Computed values

## C2 Si1 Ta1 (P63mc), neutral Si on the Ta site (Si_Ta), 32-atom cell, μ_i = μ_i(pure element)
r2SCAN meta-GGA results
remark: doubtful: it includes the strain energy of another functional's geometry
E_form: -0.07 eV

## Ga2 O5 Ti1 (C2/c), neutral vacancy on the O sublattice (V_O) (site 3 of 3), simulation box of 32 atoms
DFT (PBE) results
average outward breathing displacement of the defect's nearest neighbours: 0.002 Å
maximum change in position of a host atom: 0.290 Å

## ThSi2-type barium digermanide, (110) facet, 6.7-Å-thick slab
BLYP results
remark: doubtful: it includes the strain energy of another functional's geometry
surface energy γ: 0.31 J m-2

## Ge1 Ni1 Pd1 Si1 (P21), (001) facet, 16.7-Å-thick slab
r2SCAN meta-GGA results
average nearest-neighbour interatomic distance: 2.359 Å
slab thickness between the outermost nuclei: 15.70 Å
shortest interatomic distance: 2.254 Å